Computed values

Compound	System	Functional	Remark	Barrier height from the adsorbed reactant to the transition state [eV]
the reaction Ru(acac)2* → Ru(acac)* + acac* on Ru(0001)	acac: acetylacetonate	rev-vdW-DF2	this method missed its lab check	0.77